Computed values

We ran r2SCAN on the pure-edge Lomer dislocation with b = a/2⟨110⟩ in Si in Fd-3m (Burgers vector 1/2⟨110⟩, line along ⟨110⟩, glide plane (001), core structure: 5/7 ring, dipole array with cores 19 Å apart) (remark: not checked against measurements; the crystal between the cell's cores is strongly sheared) and found that its shortest Si-Si bond (at the core) is 2.27 Å and its longest Si-Si bond (at the core) is 2.56 Å.